When the orthorhombic dicalcium silicate (010)/orthorhombic magnesium germanium nitride (010) interface, fit 2 is calculated with r2SCAN+rVV10 with HSE06 band edges, the valence band lineup (Ca2SiO4 measured from MgGeN2) is -0.0922 eV and the conduction band lineup (Ca2SiO4 measured from MgGeN2) is 1.67 eV.

When the rhombohedral aluminum fluoride (10-14)/tetragonal calcium peroxide (001) interface is calculated with r2SCAN+rVV10 with HSE06 band edges, the valence band lineup (AlF3 measured from CaO2) is -5.76 eV and the conduction band lineup (AlF3 measured from CaO2) is -0.128 eV.

When the orthorhombic Ca3Ti2O7 (100)/cubic lithium telluride (111) interface is calculated with r2SCAN+rVV10 with HSE06 band edges, the valence band lineup (Ca3Ti2O7 measured from Li2Te) is -2.01 eV and the conduction band lineup (Ca3Ti2O7 measured from Li2Te) is -0.900 eV.

We ran r2SCAN+rVV10 with HSE06 band edges on the orthorhombic Mg2PN3 (100)/tetragonal copper aluminum ditelluride (110) interface and found that its valence band lineup (Mg2PN3 measured from CuAlTe2) is -0.762 eV and its conduction band lineup (Mg2PN3 measured from CuAlTe2) is 2.28 eV.